Calculations on a sheet of NbSe2Cl2 [P-1] (1 layer) with r2SCAN+D3(BJ) yield a conduction band minimum below the vacuum level of 4.12 eV.